Computed values

C12H14Cl8N2Sb2 in P-1, no. 2
functional: r2SCAN+rVV10
mean Bader charge (N): -1.34 e
mean Bader charge (H): 0.12 e
mean Bader charge (Sb): 1.68 e
mean Bader charge (C): 0.23 e
mean Bader charge (Cl): -0.63 e

MoCr2Si in P4_2/mmc, no. 131
functional: DFT (r2SCAN)
nearest neighbours (Cr–Cr): 2.27 Å
nearest neighbours (Mo–Mo): 2.41 Å
nearest neighbours (Cr–Si): 2.59 Å

Sc4TaN5 in Immm, no. 71
functional: hybrid DFT (HSE06)
theoretical band gap: 0.0 eV

CaFeOSe in Pnma, no. 62
functional: DFT (r2SCAN)
energy above hull: 45 meV/atom
cohesive energy: 4.86 eV/atom
density: 4.22 g/cm³

La2MnN3 in Immm, no. 71
functional: hybrid DFT (HSE06)
theoretical least direct gap: 0.94 eV

CaPd6Sn in P-6m2, no. 187
functional: DFT (r2SCAN)
theoretical band gap with spin-orbit coupling: 0.00 eV

CuIn2S3Cl in R-3m, no. 166
functional: DFT (r2SCAN)
field gradient Vzz (Cu): 9.23 ×10²¹ V/m²
field gradient's asymmetry (Cu): 0.00
quadrupole coupling size (Cu): 49.1 MHz
highest NQR line (Cu): 24.6 MHz
field gradient Vzz (S): 0.47 ×10²¹ V/m²
field gradient's asymmetry (S): 0.21

MgIr3B in R-3m
functional: DFT (r2SCAN)
states at the Fermi level per eV per atom of its element (Ir 5d): 0.83
states at the Fermi level per eV per atom of its element (B 2p): 0.073